Simulation summary

CdHgZn₂Te₄ (cadmium mercury zinc telluride) in Amm2, orthorhombic / PBEsol / reciprocal of the direction-averaged inverse hole effective mass 0.082 m_0 / polycrystalline shear modulus in the Voigt-Reuss-Hill approximation 18.15 GPa / polycrystalline Young's modulus (Hill) 48.09 GPa / VRH Poisson's ratio 0.325 / isotropic aggregate VP 3.306 km s⁻¹
intermetallic CrCu₈ in I4/mmm, tetragonal / MACE-MPA-0 (machine-learned potential) (remark: without LO-TO splitting) / highest optical phonon frequency at Γ 213 cm⁻¹